We ran GFN1-xTB (tight binding) on B substituting for C (site 2 of 8) in WSi7C8 [Pm] (1 in 16) and found that its density of states within about 0.4 eV of the Fermi level is 0.200 states/eV per atom.
When a neutral W-site vacancy (site 1 of 2) in trigonal VW2TaS8 [P3m1] (36 atoms/cell) is calculated with DFT-PBEsol, the density of states within about 0.4 eV of the Fermi level is 0.353 states/eV per atom, the spin polarisation near the Fermi level is -10.92 % and the largest spin moment on one atom is 1.079 μB.